First-principles data

According to PBEsol, BiSbAsPO10 (No. 1) has an energy of formation of -1.20 eV per atom. According to PBE, Sn2Zr2GeC3 (No. 35) has an energy of formation of 0.38 eV per atom. At the SevenNet-0 (machine-learned potential) level, a (110)-oriented antifluorite PbMg2 surface (14.7 Å film) shows a surface energy of 0.46 J/m². At the PBE level, a (10-10)-oriented MgS surface (No. 186) (3.5 Å film) (remark: doubtful) shows a distance between the film's outermost nuclei of 4.923 Å. According to PBEsol, Si3C2Ge (No. 4) has a density of states within about 0.4 eV of the Fermi level of 0.178 states/eV per atom. At the HSE06@PBE level, an ultrathin sheet of Ga3In3S2Se4 (No. 8) (1 layer) shows an electron affinity of 3.91 eV. According to rigid-ion Morse (force field), SnZrSi2O8 (No. 8) (remark: doubtful: the cell and its end members may not have kept one structure) has an energy of mixing from ZrSi3O8 and ZrSn3O8 in the Fmm2 structure of -7.619 meV/atom. According to AM05, NiPdSi2 (No. 26) (remark: doubtful: it includes the strain energy of another functional's geometry) has an energy of formation of -0.57 eV per atom. At the PBE+D3(BJ) level, ZrTiNTe2 (No. 160) shows an energy of formation of -1.10 eV per atom. At the PBE level, a chlorine-for-oxygen substitution in sinoite (Si2N2O) (1 in 6) shows a substitution energy of 6.45 eV. At the PET-OMAD-S+D3(BJ) (machine-learned potential) level, Bi2Sb2Se3Te3 (No. 8) shows a bulk modulus of 45 GPa. According to r2SCAN, a neutral calcium-on-palladium antisite defect (next to 6 Ca and 3 Pb) in PbPdCa (No. 189) (27-atom cell, from the pure elements) has a defect formation energy of 1.91 eV.